DFT results

At the harmonic transition-state theory on r2SCAN+rVV10//rev-vdW-DF2 level, transfer of H from adsorbed Rh(Me-amd)(CO)2 to the surface, giving Rh(CH3NC(CH3)NCH2)(CO)2* and H*, on Rh(111) carrying 7.6 CO per nm² (1.57 nm² cell, Me-amd: N,N'-dimethylacetamidinate) (remark: the same calculation in rev-vdW-DF2 missed its lab check on clean surfaces' barriers; the slab's lower magnetic state isn't used; may be too fast, as any rise to the separated fragments isn't counted) shows a log10 of the forward rate constant in s⁻¹ (200 °C) of 9.1, a log10 of the forward rate constant in s⁻¹ (300 °C) of 10.2 and a log10 of the forward rate constant in s⁻¹ (400 °C) of 10.9.